Computed values

formula & space group & case & theory & result \\
\hline
monoclinic InGa$_{3}$NAs$_{3}$ & Pm & - & r2SCAN+D3(BJ) & density of electronic states g(E) within roughly 0.2 eV on either side of the Fermi level 0.031 states/eV per atom \\
L21 Co$_{2}$MnSb & - & - & LDA & density of electronic states g(E) within roughly 0.2 eV on either side of the Fermi level 1.066 states/eV per atom; mean Fermi velocity ⟨v$_{F}$⟩ 2.252 10⁵ m/s; DOS spin polarization near E$_{F}$ -53.18 %; maximum site-projected spin moment 3.187 μB \\
NbGe & P63/mmc & on the lattice of HfGe & TM & density of electronic states g(E) within roughly 0.2 eV on either side of the Fermi level 0.991 states/eV per atom; mean Fermi velocity ⟨v$_{F}$⟩ 4.145 10⁵ m/s \\
tetragonal TiPd & P4/nmm & on the lattice of TiAg & GAM & density of electronic states g(E) within roughly 0.2 eV on either side of the Fermi level 1.212 states/eV per atom; mean Fermi velocity ⟨v$_{F}$⟩ 2.234 10⁵ m/s \\
hexagonal LiAgRuH$_{6}$ & P$\bar{6}$m2 & on the lattice of LiInRuH6 & LDA & density of electronic states g(E) within roughly 0.2 eV on either side of the Fermi level 0.311 states/eV per atom \\
rhombohedral V$_{3}$Mo$_{2}$ & R$\bar{3}$m & at 3 GPa & AM05 & density of electronic states g(E) within roughly 0.2 eV on either side of the Fermi level 0.849 states/eV per atom \\
tetragonal BaCaCu & P4/nmm & - & r2SCAN+SOC & density of electronic states g(E) within roughly 0.2 eV on either side of the Fermi level 0.946 states/eV per atom \\
monoclinic RhAl$_{3}$ & C2/c & - & r2SCAN+SOC & density of electronic states g(E) within roughly 0.2 eV on either side of the Fermi level 0.362 states/eV per atom \\